First-principles data

formula	space group	theory	V/N [Å³/atom]
Li5Zn2Al2	P-3m1	r2SCAN	15.1